Simulation summary

orthorhombic niobium phosphide [No. 63] / r²SCAN+SOC / atomic volume: 15.5 Å^3/atom